Computed values

[DFT (r2SCAN)] vanadium monoxide (VO) in Pmmn, start: r²SCAN: Eg (r2SCAN starting point of G0W0) = 1.55 eV
[DFT (r2SCAN)] Mn₃NbO₈ in P1, start: r²SCAN: Eg (r2SCAN starting point of G0W0) = 0.54 eV
[DFT (r2SCAN)] iron vanadate-IV, start: r²SCAN: Eg (r2SCAN starting point of G0W0) = 1.33 eV